Simulation summary

F diffusing along the (11-22)[1-100] STGB of hcp Ru; RPBE (remark: the same calculation in r2SCAN missed its lab check); F_i migration barrier, [1-100] direction 1.32 eV; F_i migration barrier, [11-2-3] direction 0.62 eV
F diffusion along the coincidence interface of Mo(110) with Si-terminated 3C-SiC(111), matched at 6:5 surface cells, rotated by 19.5°, SiC strained by 2.3% and 0.2%; RPBE (remark: the same calculation in r2SCAN missed its lab check; an idealized interface); F_i migration barrier, [-111] direction 1.33 eV; F_i migration barrier, [1-12] direction 1.61 eV